WCo₇ (space group Fm3̄m), +1% biaxial strain in the (001) plane by PBEsol → mean density of states in a window of roughly ±0.2 eV centred on EF 1.042 states/eV per atom, spin polarization ratio near the Fermi energy -49.16 %, largest local magnetic moment (spin contribution) 1.830 μ_B, spin-orbit-induced magnetic anisotropy energy (positive for an easy axis) -0.035 meV/atom, uniaxial magnetocrystalline anisotropy constant Ku (positive for easy axis) -0.516 MJ/m³, orbital magnetic moment of the most magnetic element 0.051 μ_B
Co₂Cu₃Fe₃ (space group Pm) by r²SCAN → mean density of states in a window of roughly ±0.2 eV centred on EF 0.614 states/eV per atom, spin polarization ratio near the Fermi energy -55.53 %, largest local magnetic moment (spin contribution) 3.021 μ_B